First-principles data

We ran r²SCAN on triclinic NaMn₅S₈ [P1] and found that its shear modulus of elasticity is 21.4 GPa, its Young's modulus is 53.9 GPa, its Poisson's ratio is 0.26, its density ρ is 3.41 g/cm3, its B is 33.9 GPa and its universal anisotropy is 1.3.